Calculated properties

## In6As5Sb (P-4m2)
LDA results
stiffness matrix element C33: 79.53 GPa
stiffness matrix element C44: 34.96 GPa
Hill-averaged Poisson ratio: 0.299
Vickers hardness (empirical model): 3.988 GPa

## PuB12 (Fm-3m), (001) surface, 11.1 Å film
r2SCAN results
calculated bandgap: 0.0 eV

## TaFeB4 (P6/mmm), (11-20) surface, 4.6 Å film
r2SCAN results
remark: doubtful: the cells may be in different spin or electronic states, so their differences needn't come from the stated change
surface formation energy: 2.5 J/m²

## SrAuP (P213)
PBEsol results
K0: 62 GPa

## W4Mo4Cr (Fmmm), (100) surface, 8.8 Å film
r2SCAN results
remark: doubtful
average DOS within approximately ±0.2 eV of the Fermi level: 0.783 states/eV per atom

## Mo2S2SeTe (Pm), atomically thin sheet, 2 ML
r2SCAN+D3(BJ) results
average electron effective mass: 0.57 m_e

## IrLa4Lu2Te2 (Amm2)
MACE-MPA-0 (machine-learned potential) results
remark: doubtful: the cell and its end members may not have kept one structure
mixing energy relative to La6IrTe2 and Lu6IrTe2 in the P-62m structure: 99.78 meV atom⁻¹

## filled β-manganese Co2Mo3N, neutral molybdenum vacancy defect, 24 atoms per supercell
mTASK results
average DOS within approximately ±0.4 eV of the Fermi level: 0.707 states/eV per atom
spin polarization near the Fermi level: -34.90 %
total magnetization of the cell: 14.97 Bohr magnetons
maximum local spin moment: 2.030 Bohr magnetons

## MgLa2Ni4Ge3 (P-4m2)
AM05 results
average DOS within approximately ±0.4 eV of the Fermi level: 0.734 states/eV per atom

## Ni3O6Tl(0 1 0) (C2/m), film 4.2 angstroms in thickness
PBEsol+DMFT results
highest long-lived on-site d-electron moment in the paramagnetic (PM) phase: 0.810 Bohr magnetons
maximum instantaneous local moment of a d shell: 1.383 Bohr magnetons
quasiparticle mass enhancement: 1.878

## Cd4Zn3S5Te2 (R3m), neutral Cu interstitial, 42-atom cell
r2SCAN results
maximum atomic displacement in the host lattice: 0.117 angstrom

## Ba2Cu4Sb3Sn (P-4m2), neutral copper vacancy defect (site 1 of 3), 30 atoms per supercell
r2SCAN results
average DOS within approximately ±0.4 eV of the Fermi level: 0.367 states/eV per atom

## 3R-AlCuO2, bismuth-on-copper substitution, 1 out of 13
PBEsol results
substitution energy: 1.7 eV

## CoH3Sc (Cmcm)
r2SCAN results
K0: 126 GPa

## L12 Co3V
PBEsol results
ΔEf: -0.2 eV/atom

## Br5STaTl2 (I4mm)
r2SCAN results
unit cell dimension a: 7.230 angstrom
lattice parameter c: 10.67 angstrom
mass per unit volume: 6.083 g/cm³
average nearest-neighbor distance: 2.737 angstrom
average distance d_avg from Tl to the 12 nearest atoms: 3.670 angstrom

## Co2Ge(1 0 0) (Pnma), film 9.9 angstroms in thickness
HISS results
remark: doubtful: it includes the strain energy of another functional's geometry
surface formation energy: 0.4 J/m²

## MnBiNbO5 (P1), Cd substituting for Bi, 1 in 4
PBEsol results
remark: doubtful
calculated maximum gap around the Fermi energy: 0.500 eV

## Ag5CuSc6 (Immm), neutral oxygen in an interstitial position, 24-atom host supercell, chemical potentials taken from the elemental phases
N12 results
remark: doubtful: it includes the strain energy of another functional's geometry
formation energy E_f: -4.4 eV

## KSTl(1 0 0) (P2_1/m), film 11.1 angstroms in thickness
r2SCAN+SOC results
calculated min. direct gap: 1.965 eV

## Ga2GeO8Sc2 (C2/m), neutral oxygen vacancy defect (next to 3 Ga and 1 Sc), 26-atom host supercell, chemical potentials taken from the elemental phases
r2SCAN+rVV10 results
formation energy E_f: 5.4 eV

## Ca2Se4SrY (P2/m), neutral antisite strontium on the calcium sublattice (site 2 of 2), 32-atom host supercell, chemical potentials taken from the elemental phases
PET-OMat-S (machine-learned potential) results
formation energy E_f: 0.2 eV

## Pt2AgGa2 (P4/mbm), neutral Pt vacancy, 30-atom cell, from the pure elements
PBEsol results
formation energy E_f: 1.6 eV

## Mg2TiAu3 (P4/mmm), (110) surface, 6.7 Å film
HSE06 results
remark: doubtful
spin polarization near the Fermi level: -4.38 %

## Al4CuNi3 (Pmmm), germanium-on-aluminum substitution (next to 8 Ni), 1 out of 16
r2SCAN+SOC results
average DOS within approximately ±0.4 eV of the Fermi level: 0.321 states/eV per atom

## Ca3InNa3P4 (P6_3mc), strontium-on-sodium substitution, 1 out of 12
optB88-vdW results
remark: doubtful: it includes the strain energy of another functional's geometry
substitution energy: -0.2 eV

## In3Ga2P3Sb2 (Cm), (010) surface, 4.2 Å film
PBEsol results
ionization potential: 5.2 eV

## CrKS2(10-10) (P-3m1), film 9.3 angstroms in thickness
SCAN+rVV10 results
EA: 3.3 eV

## ErTl(1 1 0) (Pm-3m), film 10.6 angstroms in thickness
PBEsol results
surface formation energy: 0.8 J/m²

## La6Sb2AsTe3 (P-1), neutral Te vacancy (site 2 of 2), 36-atom cell
r2SCAN results
average DOS within approximately ±0.4 eV of the Fermi level: 0.496 states/eV per atom

## Cu4ScY5(1 1 0) (P4/mmm), film 7.3 angstroms in thickness
PBEsol results
calculated bandgap: 0.0 eV

## MgAgCl3 (R-3), (11-20) surface, 6.5 Å film
r2SCAN+D4 results
EA: 3.5 eV